[r2SCAN+rVV10] GdAt2Cl (space group C2/m), 155Gd Mössbauer spectrum: gadolinium isomer shift δ_IS (rel. to source in SmPd3 matrix) = 0.53 mm/s, Gd Mössbauer quadrupole coupling constant e²qQ = -1.85 mm/s, electric field gradient (EFG) V_zz at gadolinium nuclei = -4.21 ×10²¹ V/m², EFG asymmetry parameter η at the Gd site = 0.88
[r²SCAN] LaGdNi4In2 (space group Pmm2), 155Gd Mössbauer spectrum: gadolinium isomer shift δ_IS (rel. to source in SmPd3 matrix) = 0.26 mm/s, Gd Mössbauer quadrupole coupling constant e²qQ = 2.44 mm/s, electric field gradient (EFG) V_zz at gadolinium nuclei = 5.54 ×10²¹ V/m², EFG asymmetry parameter η at the Gd site = 0.19